DFT results

| Compound | Space group | Theory | Remark | Electronic thermal conductivity by Wiedemann Franz at 300 K [W/(m K)] | Bulk over shear modulus | Longitudinal sound speed [km/s] | Transverse sound speed [km/s] | Mean sound speed [km/s] | Debye temperature [K] | Minimum lattice thermal conductivity [W/(m K)] |
|---|---|---|---|---|---|---|---|---|---|---|
| Ni₂ScSi₂ | I4/mmm | r2SCAN meta-GGA | metallic, and in good metals electrons carry most of the heat | 46 | 2.29 | 6.82 | 3.58 | 4.01 | 498 | 1.4 |
| InPdLi₂ | F4̄3m | r2SCAN meta-GGA | metallic, and in good metals electrons carry most of the heat | 86 | 3.03 | 3.95 | 1.89 | 2.13 | 251 | 0.68 |
| Ru₂Sm₃Ge₄ | C2/m | r2SCAN meta-GGA | metallic, and in good metals electrons carry most of the heat | 11 | 1.98 | 4.55 | 2.50 | 2.79 | 303 | 0.71 |
| Pt₂CaB₂C | I4/mmm | r2SCAN meta-GGA | metallic, and in good metals electrons carry most of the heat | 44 | 2.54 | 5.41 | 2.75 | 3.08 | 390 | 1.1 |